DFT results

Within perturbation theory (r2SCAN), AgGaGe2Se6 (Cc, monoclinic) is found to have a high-frequency dielectric constant used as input to AMSET of 6.6.

AgGaIr2 (P4/mmm, tetragonal) was studied in r2SCAN, where its spin polarization P of the electric current (P < 0 for minority spin) equals 0.00 %, its lowest Drude plasma frequency in any crystal direction equals 5.03 eV, its maximum plasma frequency over all directions equals 7.20 eV, its ρ × λ equals 8.1 10⁻¹⁶ Ω m², its best-axis ρλ product equals 6.8 10⁻¹⁶ Ω m² and its product of bulk resistivity and mean free path along the least favourable axis equals 13.5 10⁻¹⁶ Ω m².

GeSb7Zr4 (Pm, monoclinic) was studied in r2SCAN, where its square root of the Fermi-surface average of v_F² equals 4.58 10⁵ m/s.

AgHgI4Li (I-4, tetragonal) was studied in r2SCAN+rVV10, where its ΔE_f equals -0.60 eV atom⁻¹.